At the r²SCAN with HSE06 band edges level, a substitutional nickel atom (Ni_Si) in Si-I (remark: unreliable, as a larger cell changes the relaxation energy greatly; this method missed its lab check on levels) shows a relaxation energy for hole capture in charge state -1 of 0.14 eV.